Calculations on the (110) facet of Cs5HF4 (I4/m) (6.7-Å-thick slab) with PBEsol yield an ionization energy of 3.17 eV.

With r2SCAN+D3(BJ), we obtain for a nanosheet of monoclinic gallium(II) telluride (C2/m) (2L) an ionization energy of 5.17 eV. When GaTe (C2/m) is measured, the ionisation energy is 4.95 eV.

With HLE16, we obtain for the (001) facet of RaAg2SiSe4 (I222) (4.2-Å-thick slab) an ionization energy of 6.44 eV.

With HSE06, we obtain for substitutional mercury on the cadmium site (HgCd) in a sheet of cadmium(II) iodide (CdI2) (sublattice concentration 1/12) an ionization energy of 6.99 eV.

With HSE06, we obtain for the (010) surface of SrFeO2Cl (C2/m) (7.8 Å film) (remark: not the ground state) an ionization energy of 5.60 eV.

With PBEsol, we obtain for the (11-20) surface of SnSi3C2Ge2 (P3m1) (9.0 Å film) an ionization energy of 4.73 eV.

Calculations on the (11-20) facet of ordered GeS0.2Se0.6Te0.2 (R3m) (5.9-Å-thick slab) with LDA yield an ionization energy of 5.33 eV.

Calculations on the (010) surface of PbSnS2 (C2/m) (4.1 Å film) with r2SCAN yield an ionization energy of 4.99 eV.

Calculations on the (010) facet of BaO3 (Aea2) (3.6-Å-thick slab) with r2SCAN+D3(BJ) yield an ionization energy of 4.68 eV.

Calculations on the (100) facet of Na3BrI2 (Immm) (11.0-Å-thick slab) with HSEsol yield an ionization energy of 6.35 eV.

With WC, we obtain for the (010) facet of Y2Se2Te (Immm) (8.4-Å-thick slab) an ionization energy of 5.32 eV.

With r2SCAN, we obtain for the (110) facet of NaAuC2 (P4/mmm) (7.9-Å-thick slab) an ionization energy of 5.52 eV.

With LDA, we obtain for a nanosheet of ordered SnSe1.5Te0.5 (Pmn21) (2L) (remark: doubtful) an ionization energy of 5.45 eV.

With WC, we obtain for the (10-10) surface of SrSn2Se3 (P-3m1) (7.4 Å film) an ionization energy of 4.86 eV.

Calculations on the (010) facet of Ga2Al2NP3 (Cm) (3.7-Å-thick slab) with WC yield an ionization energy of 5.91 eV.

Calculations on the (0001) facet of tristrontium diarsenide (Sr3As2) (P-3m1) (20.2-Å-thick slab) with PBEsol+D3(BJ) yield an ionization energy of 3.05 eV.

Calculations on the (001) surface of RhSbS (P213) (6.0 Å film) with HSE06 yield an ionization energy of 5.23 eV.

Calculations on the (010) facet of PbCuF4 (C2/m) (11.5-Å-thick slab) with LDA+U (remark: doubtful: the cells may differ in a second way, such as a distortion that only some of them made, so their differences needn't come from the stated change) yield an ionization energy of 7.78 eV.

With r2SCAN, we obtain for the (010) facet of CsHgFCl2 (P21/m) (4.5-Å-thick slab) (remark: doubtful: the cells may differ in a second way, such as a distortion that only some of them made, so their differences needn't come from the stated change) an ionization energy of 6.72 eV.

With PBEsol, we obtain for the (11-20) facet of ordered In0.25Al0.75P0.5As0.5 (R3m) (8.0-Å-thick slab) an ionization energy of 5.47 eV.

With LDA, we obtain for the (100) facet of ZrTaN3 (Pnma) (11.4-Å-thick slab) an ionization energy of 5.63 eV.

Calculations on the (11-20) facet of MgBiO3 (R-3) (5.6-Å-thick slab) with MS0 yield an ionization energy of 6.72 eV.

With TASK, we obtain for the (10-10) surface of InSbSe2 (R-3m) (7.2 Å film) an ionization energy of 4.69 eV.

With r2SCAN, we obtain for the (100) surface of Sb2OS2 (Cmc21) (3.9 Å film) (remark: doubtful: the cells may differ in a second way, such as a distortion that only some of them made, so their differences needn't come from the stated change) an ionization energy of 5.73 eV.